Formula; Space group; Case; Functional; Remark; Result
ordered CdS₀.₅Se₀.₅; No. 129; -; PBEsol; doubtful; electronic DOS in a window of about ±0.2 eV centered on the Fermi energy 0.108 states/eV per atom
rock-salt ZrN; Fm-3m; -; vdW-DF-cx; -; "electronic DOS in a window of about ±0.2 eV centered on the Fermi energy 0.333 states/eV per atom; Fermi-surface average of vF 10.19 10⁵ m/s"
Sn₂MoS₆; No. 12; uniaxial [100] strain of -2%; rev-vdW-DF2; -; "electronic DOS in a window of about ±0.2 eV centered on the Fermi energy 0.457 states/eV per atom; DOS spin polarization near EF 44.34 %; maximum local spin moment 0.566 μB; strain energy per atom 3.503 meV per atom; uniaxial stress σ (positive in tension) -2.487 GPa"
Al₂Pd; No. 225; -; WC; -; "electronic DOS in a window of about ±0.2 eV centered on the Fermi energy 0.389 states/eV per atom; Fermi-surface average of vF 10.58 10⁵ m/s"
cubic Laves phase Zn₂Mg; -; -; WC; -; electronic DOS in a window of about ±0.2 eV centered on the Fermi energy 0.236 states/eV per atom
Pd₂Al₃; No. 164; cell parameters taken from Al₃Ni₂; WC; -; electronic DOS in a window of about ±0.2 eV centered on the Fermi energy 0.206 states/eV per atom
Pt2Si; P-62m; -4.5% biaxial strain in the (0001) plane, other dimensions held; PBEsol; -; "electronic DOS in a window of about ±0.2 eV centered on the Fermi energy 0.198 states/eV per atom; strain energy per atom 110.4 meV per atom; average in-plane stress (tensile positive) -31.16 GPa"
MoTiNbN₃; No. 38; (001)-plane biaxial strain: -1.6%; r2SCAN; -; "electronic DOS in a window of about ±0.2 eV centered on the Fermi energy 0.129 states/eV per atom; strain energy per atom 13.69 meV per atom; average in-plane stress (tensile positive) -13.26 GPa"
hafnium metal; No. 191; -; rSCAN; -; electronic DOS in a window of about ±0.2 eV centered on the Fermi energy 0.698 states/eV per atom
SnCuAg₂; No. 31; (001) in-plane biaxial strain of -3.6%, no out-of-plane cell relaxation; PBE; -; "electronic DOS in a window of about ±0.2 eV centered on the Fermi energy 0.251 states/eV per atom; strain energy per atom 32.18 meV per atom; average in-plane stress (tensile positive) -8.596 GPa"
C15 Pt₂Na; -; -; PBE; doubtful; electronic DOS in a window of about ±0.2 eV centered on the Fermi energy 0.420 states/eV per atom
Au₅Sb; No. 155; (0001)-plane biaxial strain: +0.8%; PBEsol; doubtful; "electronic DOS in a window of about ±0.2 eV centered on the Fermi energy 0.261 states/eV per atom; strain energy per atom 0.605 meV per atom"
Nb2CN; P4/nmm; -0.8% uniaxial strain along [001]; LDA; -; electronic DOS in a window of about ±0.2 eV centered on the Fermi energy 0.417 states/eV per atom
VOCl; -; sheet; LDA; -; "electronic DOS in a window of about ±0.2 eV centered on the Fermi energy 0.882 states/eV per atom; DOS spin polarization near EF 97.27 %; maximum local spin moment 1.459 μB"
Si₄GeC₃; No. 215; (110)-plane biaxial strain: -3%; LDA; -; electronic DOS in a window of about ±0.2 eV centered on the Fermi energy 0.115 states/eV per atom
Ge₇C; No. 38; -; r2SCAN; -; electronic DOS in a window of about ±0.2 eV centered on the Fermi energy 0.098 states/eV per atom